At the HSE06 level, monoclinic Tl$_{2}$OsCl$_{6}$ (C2/m) shows a calculated E$_{g}$ of 1.37 eV.
At the r²SCAN level, monoclinic FeCr$_{2}$S$_{4}$ (C2/m) shows an electric field gradient V$_{zz}$ at Fe of -2.23 ×10²¹ V/m², an asymmetry parameter η of the Fe EFG tensor of 0.54, an electric field gradient V$_{zz}$ at Cr of -0.85 ×10²¹ V/m², an asymmetry parameter η of the Cr EFG tensor of 0.26, a magnitude of the Cr quadrupole coupling constant of 3.08 MHz and a highest-frequency Cr NQR line of 1.56 MHz.